P replacing Si at the coincidence-site interface joining the (001) face of B20 CoSi to the Ta-terminated (0001) face of WC-structured TaN (solute replacing the most compressed Si atom, one per 1.54 nm², 8:21 surface-cell coincidence, 0° rotation, strain on TaN -0.5% and -1.5%) was studied in r²SCAN (remark: not checked against measurements; an idealized interface, with no sites tried inside the TaN; r2SCAN probably overstates its magnetism; the host has moments that may be an artifact; the interface was relaxed in a higher electronic state), where its segregation energy from a substitutional site in bulk CoSi (negative if bound) equals -0.24 eV.
An O atom (neighbours Ga at 1.92 Å (which has 4 O), Zn at 2.00 Å (4 O), Zn at 2.01 Å (4 O), Zn at 2.15 Å (4 O); 3.04 Å from the defect) at an O vacancy (charge 0; the missing O was bonded to 2 Ga and 1 Zn; nearest metals Ga at 1.7 Å, Zn at 1.9 Å, Ga at 2.9 Å, Ga at 3.0 Å and Ga at 3.6 Å) in a-GaZnO (Ga:Zn = 1:1) (broadened by 1 eV, energy scale aligned to the experimental peak of ZnO) was studied in r²SCAN with half a core hole (remark: such values missed their lab check; a learned potential made the glass; includes a lasting rearrangement of the glass), where its onset of the O K-edge absorption (where the cross-section reaches 0.25 Mb) equals 532.47 eV, its centroid of the O K-edge absorption (over 528 to 548 eV) equals 538.74 eV, its peak energy of the O K-edge absorption (1st of 3 peaks) equals 535.4 eV, its peak energy of the O K-edge absorption (2nd of 3 peaks) equals 538.1 eV and its peak energy of the O K-edge absorption (3rd of 3 peaks) equals 546.0 eV.
Within r²SCAN+rVV10, the band of the antisymmetric N-H stretch of hydrogen-bonded NH2 bonded to Hf and Si (one mode per cell) at the reacting site after the step N-HfCl3* + N2H4 → N-HfCl2(NHNH2)* + HCl (earlier: HfCl4 binds at N-H and loses Cl as HCl) on β-Si3N4(0001) with 6.0 NH2 and 6.0 NH per nm² (1.5 nm² cell) (remark: such values missed their lab check in r2SCAN+rVV10; the product may have lower forms; rough for a hydrogen-bonded group) is found to have an anharmonic wavenumber (Morse estimate) of 3329 cm-1.
Within r²SCAN+rVV10//rev-vdW-DF2, the reaction Ni(EtCp)2* → Ni(EtCp)* + (EtCp)* on Ni/Si-terminated NiSi(111) precovered with 1.3 (EtCp) per nm² (in-plane cell area 1.54 nm²) (remark: the same calculation in rev-vdW-DF2 missed its lab check on clean surfaces' barriers; any barrier to entering the layer is left out; DFT didn't follow the whole path) is found to have an energy of the transition state relative to the gas-phase reactant of -0.75 eV.
an intermediate of the gas-phase ligand exchange Nb(CH3O)5 + SiH3N(CH3)2 → Nb(N(CH3)2)(CH3O)4 + SiH3OCH3 (S = 0, new bonds formed and old bonds not yet broken) was studied in r²SCAN-D4//ωB97X-D3(BJ) (remark: not checked against measurements), where its enthalpy at 298 K relative to the separated reactants equals -56.4 kJ/mol.
the reaction Ni(dmap)2* → Ni(CH3N(CH3)CH2C(CH3)O)(dmap)* + H* on Al/Ni-terminated NiAl(110) precovered with 2.4 CH3 per nm² (1.64 nm² cell, dmap: 1-dimethylamino-2-propoxide) was studied in rev-vdW-DF2, where its C-H distance in the transition state (breaking bond) equals 1.69 Å, its magnitude of the transition state's imaginary frequency (rigid slab) equals 832 cm-1, its net Bader charge on the adsorbate in the transition state equals -1.07 e and its zero-point correction to the forward barrier equals -0.19 eV.
Within TASK on r²SCAN geometries, Mg-doped AlSb (F-43m, 2.7×10²⁰ cm⁻³, 1.56% of Al sites substituted) (periodic impurity array (q = 0), undoped r2SCAN+rVV10 latt. params., w/o SOC) (remark: not checked against measurements) is found to have a Fermi level below the valence band edge (undoped host with as many holes in rigid bands) of 0.115 eV and a density of states at the Fermi level (undoped host with as many holes in rigid bands) of 3.5e+21 per eV per cm³.
Within r²SCAN on r²SCAN+rVV10 geometries, a Cl atom (bonded to Al; one of 2 alike) of intact adsorbed AlCl3 on clean Si₀.₅Ge₀.₅(100)-p(2×2) with buckled dimers (adsorbed at an areal density of 0.82/nm²) (remark: one random arrangement of the alloy) is found to have a Bader charge of Cl (ground state) of -0.80 e, a Bader charge of Cl (with the core hole, counting its charge) of 0.02 e, an adsorbate's gain of Bader electrons with the core hole (which overstates the charge transfer) of 0.28 and a range of the initial-state Cl 2p3/2 shifts over the like atoms (highest less lowest) of 0.28 eV.
the surface obtained by adsorbing 7.0 HBr per nm² on the bare (001) face of anatase TiO₂ (surface area of 1.28 nm² per cell) was studied in r²SCAN+rVV10 (remark: a rebuilt layer, which a real surface needn't reach; the starting surface has a lower form), where its mean Bader charge (added H bonded to 1 O) equals 0.62 e and its mean H-O bond length (added H bonded to 1 O) equals 0.982 Å.
An O atom (bonded to 2 Ga and 1 Zn; 3.06 Å from the defect) at interstitial H (charge -1; as a hydroxyl; nearest metals Ga at 2.4 Å, Zn at 2.5 Å, Zn at 2.7 Å, Ga at 3.2 Å and Ga at 3.2 Å) in a-GaZnO (Ga:Zn = 2:1) was studied in r²SCAN (remark: such values missed their lab check; a learned potential made the glass; metals trap two of the electrons), where its quadrupole coupling C_Q of ¹⁷O equals 4.51 MHz and its field-gradient asymmetry η equals 0.62.
hydrogen ingress at the Si/Ti-terminated (210) face of TiSi (axes b < c < a, 1.0 H atoms/nm², from its most stable site up to 2.15 Å deep to that 2.15 to 4.3 Å deep, no tunneling) was studied in RPBE + harmonic transition-state theory on rescaled rev-vdW-DF2 geometries and vibrations (remark: not checked against measurements), where its log10 of the rate constant in s⁻¹ (200 °C) equals 3.9, its log10 of the rate constant in s⁻¹ (300 °C) equals 5.5 and its log10 of the rate constant in s⁻¹ (400 °C) equals 6.7.
A freestanding 0.91-nm-thick (112)-oriented thin film of Al₃Ti (space group I4/mmm) (TiAl3-type structure, 4-atomic-layer film) was studied in RPBE on rescaled r²SCAN geometries (remark: functionals differ widely on its moments), where its density of states at the Fermi level equals 0.546 states/(eV atom).
A C atom (bonded to 3 H and C) of intact adsorbed BuNH2 on clean (0001) surface of cobalt (adsorbed at an areal density of 1.19/nm²) was studied in r²SCAN ΔSCF on r²SCAN+rVV10 geometries (remark: its lab check passed, but had no case like this; the hole is probably overscreened in this small cell), where its core-level C 1s binding energy (from the Fermi level, calibrated to one measured line) equals 284.76 eV.
A Zn atom (with a share of the trapped electrons; neighbours O at 1.91, 1.96 and 2.48 Å; nearest metal Ga at 2.51 Å; 1.54 Å from the defect) at an O vacancy holding one H (charge -1; as H on metal; the missing O was bonded to 1 In, 1 Ga and 2 Zn; nearest metals Zn at 1.5 Å, Ga at 1.7 Å, Zn at 2.0 Å, In at 2.6 Å and Ga at 3.5 Å) in a-In–Ga–Zn–O with cation ratio In:Ga:Zn = 1:3:6 was studied in r²SCAN (remark: such values missed their lab check; a learned potential made the glass; metals trap two of the electrons, and in HSE06 such forms are almost never as stable as charge +1), where its quadrupole coupling C_Q of ⁶⁷Zn equals 38.1 MHz and its field-gradient asymmetry η equals 0.43.
Within r²SCAN with a full core hole, an O atom (of a hydroxyl; neighbours Zn at 2.09 Å (which has 4 O), In at 2.16 Å (6 O), In at 2.32 Å (5 O); H at 0.995 Å; 1.0 Å from the defect) at interstitial H (charge +1; as a hydroxyl; nearest metals Zn at 2.5 Å, Zn at 2.5 Å, In at 2.7 Å, In at 2.7 Å and In at 2.7 Å) in a-In–Ga–Zn–O with cation ratio In:Ga:Zn = 1:1:2 (broadened by 1 eV, energy scale aligned to the experimental peak of ZnO) (remark: not checked against measurements; a learned potential made the glass; includes a lasting rearrangement of the glass) is found to have a peak cross-section of the O K-edge absorption (the only peak) of 1.42 Mb.
A Zn atom (bonded to 4 O at 1.95 to 2.10 Å) in a-GaZnO (Ga:Zn = 5:1) (no defects, quench #7) was studied in HSE06 on r²SCAN geometries (remark: such values missed their lab check; a learned potential made the glass; the sign means little, as η is near 1), where its quadrupole coupling C_Q of ⁶⁷Zn equals 17.9 MHz.